Calculations on a Ga atom (bonded to 5 O at 1.86 to 2.15 Å) in amorphous Ga-Zn-O with Ga:Zn = 5:1 (non-defective cell, melt-quench realization 3) with LAK on r2SCAN geometries (remark: such values missed their lab check; a learned potential made the glass) yield a ⁷¹Ga quadrupole coupling constant (C_Q) of -14.2 MHz.